We ran r²SCAN+rVV10 on PbZrF8 (I-4m2) and found that its V_avg (vs. Li, lower cutoff 1.5 V) is 3.86 V, its capacity for lithium uptake on discharge to 1.5 V is 238 mAh/g and its volume change on Li uptake down to 1.5 V is 26 %.
We ran vdW-DF3-opt2 on LiCuPO4 (I-4) and found that its V_avg (vs. Li, lower cutoff 1.5 V) is 3.41 V, its capacity for lithium uptake on discharge to 1.5 V is 324 mAh/g and its theoretical Cu redox share of the capacity, assuming full reduction is 100 %.